Simulation summary

tetragonal ThCoSi₃ (I4mm), V_Co⁰ center, 25-atom host supercell / DFT-r2SCAN / density of states within about 0.4 eV of the Fermi level: 0.372 states/eV per atom
HfZr2TiSi8 (Cm), neutral Ti-on-Si antisite (site 3 of 6), 24-atom cell / DFT-PBE / density of states within about 0.4 eV of the Fermi level: 0.407 states/eV per atom
orthorhombic PtSi (Pnma), neutral Si-on-Pt antisite, 32-atom cell / DFT-PBE / density of states within about 0.4 eV of the Fermi level: 0.296 states/eV per atom
rhombohedral ordered Hf₀.₅Zr₀.₅C (R-3m), Hfᵢ⁰ center, 28-atom host supercell / DFT (LDA) / density of states within about 0.4 eV of the Fermi level: 0.248 states/eV per atom
Cu3Au-type HfRh₃, Ta_Hf center, substitution level 1/8 / DFT-PBEsol / density of states within about 0.4 eV of the Fermi level: 0.874 states/eV per atom
C49 HfSi2 (Cmcm) / LAK / density of states within about 0.4 eV of the Fermi level: 0.237 states/eV per atom
trigonal NbSiC₂ (P3m1) / DFT-PBE / density of states within about 0.4 eV of the Fermi level: 0.292 states/eV per atom
Hf2Ta3Nb3C8 (P1), neutral Hf-on-Nb antisite (site 1 of 3), 32-atom cell / DFT-PBE / density of states within about 0.4 eV of the Fermi level: 0.303 states/eV per atom